r2SCAN run on YGe3 (space group Cmmm) finished: enthalpy of formation = -0.5 eV per atom
r2SCAN run on orthorhombic La2LuYTi4O10S4 (space group Amm2) finished: shear modulus μ = 63 GPa, Young's modulus of elasticity = 163 GPa
r2SCAN run on rhombohedral Na3Pt2 (space group R-3c) (remark: the magnetic order is undecided) finished: maximum on-site magnetic moment = 0.22 μB, magnetisation μ0M = 0.00 T, unsigned degree of spin polarisation at EF = 0.00 %, energy change from FM to the most stable non-FM ordering = -3 meV per magnetic atom
r2SCAN run on cubic Na12Mg8GeTe12 (space group Im-3) finished: enthalpy of formation = -1.0 eV per atom
G0W0 from r2SCAN (with r2SCAN's spin-orbit coupling added) run on tetragonal Cd6InSb4I3 (space group I-4m2) finished: calculated Eg^dir (G0W0+SOC) = 0.95 eV, calculated difference between the direct and fundamental band gaps (G0W0+SOC) = 0.00 eV
r2SCAN run on MgMoTeO6 (space group P21212) finished: electronic dielectric permittivity εel (r2SCAN meta-GGA) = 4.23
r2SCAN+rVV10 run on monoclinic LiMg2Bi2 (space group C2/m) finished: enthalpy of formation = -0.3 eV per atom
r2SCAN run on MgZnNBr (space group Pna21) finished: maximum electromechanical coupling coefficient k_t² = 8.4 %, maximum longitudinal piezoelectric strain coefficient = 9.7 pC/N, maximum longitudinal piezoelectric stress coefficient = 0.67 C/m2, maximum effective transverse piezoelectric coefficient e31,f = 0.20 C/m2, largest g33 over all crystal orientations = 112.3 mV m/N, max. harvester FoM e31,f²/ε = 0.5 GPa
r2SCAN+rVV10 run on rhombohedral SnSbSe3 (space group R3m) finished: mean atomic volume = 26 Å3/atom
HSE06 run on monoclinic Ge5P6 (space group C2/m) finished: calculated lowest direct bandgap = 1.63 eV, density = 3.21 g cm⁻³, signed distance to the hull of all other phases (positive above) = 11 meV/atom
r2SCAN+U run on β-CrPO4 (space group Cmcm) finished: incompressibility = 134 GPa
r2SCAN+rVV10 run on cubic BaSrAuAs (space group F-43m), temperature: 300 finished: lattice thermal conductivity along [001] at 300 K obtained by solving the BTE with r2SCAN force constants = 0.97 W/m-K